Computed values

1. Si (Fd-3m, #227), As interstitial at the 30° Shockley partial dislocation, Burgers vector 1/6⟨112⟩, line along ⟨110⟩, glide plane (111), core structure: glide set, with its core atoms paired along the line, one defect per 15.4 Å of line: r²SCAN (remark: this method missed its lab check) binding energy to the dislocation in charge state 0 (positive = attractive) 2.07 eV, binding energy to the dislocation in charge state -1 (positive = attractive) 2.12 eV